* the reaction SiHOC(CH3)(CHC(CH3)(O))* → SiOC(CH3)(CHC(CH3)(O))* + H* on Co(0001): rev-vdW-DF2 (remark: this method missed its lab check) forward barrier E<sub>a</sub>,fwd, referenced to the adsorbed reactant 0.57 eV
* sapphire (Al<sub>2</sub>O<sub>3</sub>), H<sub>i</sub>–Si<sub>Al</sub> pair, charge -1, spin 1/2, about C3 symmetry, nucleus: O with 1 Si at 1.80 Å and 3 Al at 1.87 to 1.96 Å, 1.8 Å from the atom with the most spin, mean of 3 alike: DD-PBE0 on HSE06 geometries ¹⁷O isotropic hyperfine coupling constant -99.5 MHz, ¹⁷O dipolar hyperfine coupling T (A∥ = a<sub>iso</sub> + 2T) -11.0 MHz, e²qQ/h for ¹⁷O 2.62 MHz, Voronoi spin population of the atom 0.070 electrons
* Ag/Cu(111) (single adatom, B step, triangular microfacet): r²SCAN+rVV10 (remark: this method missed its lab check on barriers) E<sub>a</sub> for hopping on the upper terrace 0.040 eV, migration barrier along the step bottom, by hopping 0.302 eV, step-down diffusion barrier via the hopping mechanism, relative to the upper-edge site 0.448 eV, Ehrlich–Schwoebel barrier for hopping (step-descent saddle energy minus terrace saddle energy) 0.416 eV, push-out barrier for step descent, from the upper edge 0.292 eV, additional step-edge barrier for exchange descent, taken as descent saddle energy minus terrace saddle energy 0.260 eV
* amorphous Si3N4 with 4.3 F and 4.3 NH per nm², etch step (*N)2SiF2 + H2O(g) → (*N)SiF2(OH) + *NH (H2O breaking the Si-N back bond; once the site has reacted with 1 HF), at a site where one Si atom starts bonded to F at 1.58, F at 1.58, N at 1.73, N at 1.74 Å, 1.16 nm² cell: ωB97M-V//r²SCAN+rVV10 (remark: not checked against measurements; its edge-sharing tetrahedra may be unusually reactive; one patch of a glass that a learned potential made; one site of one small amorphous model; the surface is metastable, as it has a lower form) reaction energy ΔE<sub>r</sub> from the isolated reactants to the product -0.71 eV
* wurtzite GaN with Zn on 4.17% of the cation sites and Zr on 4.17% of the cation sites, stress-free, one quasi-random Ga44Zn2Zr2N48 cell, single domain: LDA (remark: not checked against measurements) second-order elastic constant C11 346 GPa, second-order elastic constant C12 140 GPa, second-order elastic constant C13 108 GPa, second-order elastic constant C33 374 GPa, second-order elastic constant C44 89 GPa
* amorphous In-Ga oxide (In:Ga = 1:5), O atom (bonded to 3 Ga; 2.64 Å from the defect) at interstitial H (charge -1; as H on metal; nearest metals Ga at 1.6 Å, Ga at 2.0 Å, Ga at 2.4 Å, In at 3.1 Å and Ga at 3.2 Å): HSE06 on r²SCAN geometries (remark: such values missed their lab check; a learned potential made the glass; usually not the lowest form at this charge) ¹⁷O quadrupolar coupling constant C_Q 4.85 MHz
* monoclinic ZrO<sub>2</sub>, Sb<sub>Zr</sub> center: r2SCAN Q<sub>Bader</sub>(Sb), q = +1 3.06 e, Q<sub>Bader</sub>(Sb), q = -1 2.08 e
* gas-phase dissociative electron attachment e⁻ + SnMe(SiH3) → Sn(SiH3)⁻ + CH3: ωB97M-V//ωB97X-D3(BJ) (remark: not checked against measurements) thermodynamic energy threshold E<sub>thr</sub> at 0 K 0.79 eV
* gas-phase ion-pair formation e⁻ + AlH2(NEt2) → AlH2⁻ + NEt2⁺ (rearranged) + e⁻: ωB97M-V//ωB97X-D3(BJ) (remark: not checked against measurements) thermodynamic energy threshold E<sub>thr</sub> at 0 K 8.04 eV
* fragmentation of a free MoI molecule into atomic molybdenum and the I⁻ anion upon electron capture: PBE0-D3(BJ)//ωB97X-D3(BJ) (remark: not checked against measurements) thermodynamic energy threshold E<sub>thr</sub> at 0 K -0.37 eV
* β-Ga2O3 (space group C2/m), interstitial Cu: HSE06 (remark: a lower state may be missing; this method missed its lab check on levels) 0–0 transition energy for electron capture starting from charge state +2 2.83 eV, E<sub>rel</sub> (e⁻ capture at q = +2) 1.24 eV, ⟨ħω⟩ (e⁻ capture, initial q = +2) 60 meV, lower bound on the Huang–Rhys factor S for electron capture in charge state +2 20.6, classical barrier for nonradiative electron capture in the +2 charge state 0.51 eV, emission maximum assuming radiative electron capture by a center of charge +2 1.59 eV
* HfF<sub>4</sub> (bulk) (space group C2/c), etch reaction HfF4(s) + 2 Hacac(g) → HfF2(acac)2(g) + 2 HF(g): ωB97M-V//r²SCAN+rVV10 (remark: only r2SCAN+rVV10 has a lab check's verdict) overall ΔE per removed atom 2.01 eV
* shandite (Ni<sub>3</sub>Pb<sub>2</sub>S<sub>2</sub>), r2SCAN-relaxed structure: HSE06 + Boltzmann transport with a constant relaxation time (remark: the same calculation in r2SCAN missed its lab check on Hall coefficients for a constant mean free path) weak-field ordinary Hall coefficient at 295 K with the magnetic field along the a axis -6.03 ×10⁻¹⁰ m³/C, low-field ordinary Hall coefficient R<sub>H</sub> at 295 K for B ∥ c -16.7 ×10⁻¹⁰ m³/C, ordinary ⟨R<sub>H</sub>⟩ (295 K, B → 0, orientation average) -9.57 ×10⁻¹⁰ m³/C
* reaction Ni(Me-amd)* → Ni* + Me-amd* on Si-terminated NiSi2(111), Me-amd: N,N'-dimethylacetamidinate: r²SCAN+rVV10//rev-vdW-DF2 (remark: this method puts whole depositions too far uphill) reaction energy relative to isolated adsorbed species, without coadsorbate interactions 0.39 eV
* Ni–CO bond cleavage in adsorbed Ni(CO), giving Ni* + CO*, on Ni(111): rev-vdW-DF2 (remark: this method missed its lab check; the saddle has no imaginary mode on a rigid slab) forward barrier E<sub>a</sub>,fwd, referenced to the adsorbed reactant 0.09 eV
* the gas-phase reaction LiEt → LiH + C2H4: transition-state theory on PBE0-D3(BJ) (remark: not checked against measurements; the saddle lies below the separated products) decadic logarithm of k∞ in s⁻¹ at a temperature of 200 °C 4.9, decadic logarithm of k∞ in s⁻¹ at a temperature of 300 °C 6.3, decadic logarithm of k∞ in s⁻¹ at a temperature of 400 °C 7.3